{"formula": "S2 Se2 Ta1 W1", "sg": "P6̄m2, #187", "case": "neutral W_Ta, 24-atom simulation cell", "xc": "PBE+D3(BJ)", "mean radial displacement of the defect's first coordination shell (positive outward) [Å]": -0.030, "maximum host-atom displacement Δr_max [Å]": 0.052}
{"formula": "Mo3 Te8 W1", "sg": "P6̄m2, #187", "case": "neutral W_Mo (site 2 of 2), 36-atom simulation cell", "xc": "rVV10", "mean radial displacement of the defect's first coordination shell (positive outward) [Å]": 0.002, "maximum host-atom displacement Δr_max [Å]": 0.002}
{"formula": "Ge4 Si3 Sn1", "sg": "Pmm2, #25", "case": "neutral Si_Sn, 32-atom simulation cell", "xc": "DFT-PBEsol", "mean radial displacement of the defect's first coordination shell (positive outward) [Å]": -0.166, "maximum host-atom displacement Δr_max [Å]": 0.169}
{"formula": "C1 Hf1 N2 Zr2", "sg": "P3m1, #156", "case": "neutral V_N (next to 3 Hf and 3 Zr), 24-atom simulation cell", "xc": "DFT-PBE", "mean radial displacement of the defect's first coordination shell (positive outward) [Å]": 0.050, "maximum host-atom displacement Δr_max [Å]": 0.055}
{"formula": "Ge6 Si5 Sn1", "sg": "Pm, #6", "case": "neutral V_Si (site 2 of 5), 24-atom simulation cell", "xc": "DFT-r2SCAN", "mean radial displacement of the defect's first coordination shell (positive outward) [Å]": -0.124, "maximum host-atom displacement Δr_max [Å]": 0.455}
{"formula": "Sc3AlN4", "sg": "Pm-3m", "case": "neutral N vacancy (next to 6 Sc), 32-atom cell", "xc": "DFT-PBE", "mean radial displacement of the defect's first coordination shell (positive outward) [Å]": 0.060, "maximum host-atom displacement Δr_max [Å]": 0.060}
{"formula": "Ge1 Si7", "sg": "R3m, #160", "case": "neutral V_Si (site 6 of 7), 32-atom simulation cell", "xc": "DFT-PBEsol", "mean radial displacement of the defect's first coordination shell (positive outward) [Å]": -0.128, "maximum host-atom displacement Δr_max [Å]": 0.392}
{"formula": "La1 Lu1 O6 Y2", "sg": "P3m1, #156", "case": "neutral V_O (next to 3 La, 6 O and 3 Y), 30-atom simulation cell", "xc": "DFT-PBEsol", "mean radial displacement of the defect's first coordination shell (positive outward) [Å]": 0.022, "maximum host-atom displacement Δr_max [Å]": 0.065}
{"formula": "Pt1 S1 Se3 Sn1", "sg": "P3m1, #156", "case": "neutral V_Pt, 24-atom simulation cell", "xc": "PBE+D3(BJ)", "mean radial displacement of the defect's first coordination shell (positive outward) [Å]": -0.186, "maximum host-atom displacement Δr_max [Å]": 0.357}
{"formula": "Mo1 O4 W1", "sg": "P6̄m2, #187", "case": "neutral V_Mo, 24-atom simulation cell", "xc": "PBE+D3(BJ)", "mean radial displacement of the defect's first coordination shell (positive outward) [Å]": 0.091, "maximum host-atom displacement Δr_max [Å]": 0.136}
{"formula": "cubic ZnIn₂S₄", "case": "neutral Zn_In, 28-atom simulation cell", "xc": "DFT-PBE", "mean radial displacement of the defect's first coordination shell (positive outward) [Å]": -0.077, "maximum host-atom displacement Δr_max [Å]": 0.096}
{"formula": "IrCoCu2Al4", "sg": "Cmm2", "case": "neutral Al vacancy (site 2 of 3), 32-atom cell", "xc": "DFT-PBEsol", "mean radial displacement of the defect's first coordination shell (positive outward) [Å]": -0.026, "maximum host-atom displacement Δr_max [Å]": 0.086}
{"formula": "Si7 Sn1", "sg": "Cm, #8", "case": "neutral V_Si (site 1 of 7), 32-atom simulation cell", "xc": "DFT-PBEsol", "mean radial displacement of the defect's first coordination shell (positive outward) [Å]": -0.315, "maximum host-atom displacement Δr_max [Å]": 0.787}
{"formula": "Al3 Ga2 In1 N6", "sg": "P1, #1", "case": "neutral V_Ga (site 2 of 2), 36-atom simulation cell", "xc": "DFT-PBE", "mean radial displacement of the defect's first coordination shell (positive outward) [Å]": 0.264, "maximum host-atom displacement Δr_max [Å]": 0.292}
{"formula": "Ga3 In1 S1 Se3", "sg": "P3m1, #156", "case": "neutral V_S, (0001) biaxial strain ε = +2% (indexed on the ordered crystal's axes), 32 atoms per cell", "xc": "PBE+D3(BJ)", "mean radial displacement of the defect's first coordination shell (positive outward) [Å]": -0.073, "maximum host-atom displacement Δr_max [Å]": 0.080}
{"formula": "anatase HfO₂", "sg": "I4₁/amd, #141", "case": "neutral V_O, 30-atom simulation cell", "xc": "DFT-PBEsol", "mean radial displacement of the defect's first coordination shell (positive outward) [Å]": -0.010, "maximum host-atom displacement Δr_max [Å]": 0.041}
{"formula": "Ge1 Si3", "sg": "P3m1, #156", "case": "neutral Ge_Si (site 6 of 9), 36-atom simulation cell", "xc": "DFT-PBE", "mean radial displacement of the defect's first coordination shell (positive outward) [Å]": 0.044, "maximum host-atom displacement Δr_max [Å]": 0.049}
{"formula": "Cr2 S3", "sg": "R3̄, #148", "case": "neutral V_Cr (site 3 of 3), 30-atom simulation cell", "xc": "DFT-PBEsol", "mean radial displacement of the defect's first coordination shell (positive outward) [Å]": -0.015, "maximum host-atom displacement Δr_max [Å]": 0.107}
{"formula": "Ge3 Sn1", "sg": "P3m1, #156", "case": "neutral V_Ge (next to 1 Ge and 3 Sn), 36-atom simulation cell", "xc": "DFT (LDA)", "mean radial displacement of the defect's first coordination shell (positive outward) [Å]": -0.458, "maximum host-atom displacement Δr_max [Å]": 0.497}
{"formula": "LaYO3", "sg": "P3m1", "case": "neutral O vacancy (4-fold site), 30-atom cell", "xc": "DFT (LDA)", "mean radial displacement of the defect's first coordination shell (positive outward) [Å]": 0.005, "maximum host-atom displacement Δr_max [Å]": 0.099}
{"formula": "S2 Se2 Sn1 Zr1", "sg": "P3m1, #156", "case": "neutral Zr_Sn, 24-atom simulation cell", "xc": "PBE+D3(BJ)", "mean radial displacement of the defect's first coordination shell (positive outward) [Å]": -0.024, "maximum host-atom displacement Δr_max [Å]": 0.127}
{"formula": "Sc2InGaO6", "sg": "R3", "case": "neutral O vacancy (site 2 of 2), 40-atom cell", "xc": "DFT-PBE", "mean radial displacement of the defect's first coordination shell (positive outward) [Å]": -0.051, "maximum host-atom displacement Δr_max [Å]": 0.526}
{"formula": "MgCuSn", "sg": "F-43m", "case": "neutral Sn vacancy, 24-atom cell", "xc": "DFT-PBEsol", "mean radial displacement of the defect's first coordination shell (positive outward) [Å]": 0.122, "maximum host-atom displacement Δr_max [Å]": 0.122}
{"formula": "Cr2 Mn1 O4", "sg": "I4₁md, #109", "case": "neutral Mn_Cr, 28-atom simulation cell", "xc": "DFT-PBEsol", "mean radial displacement of the defect's first coordination shell (positive outward) [Å]": 0.032, "maximum host-atom displacement Δr_max [Å]": 0.166}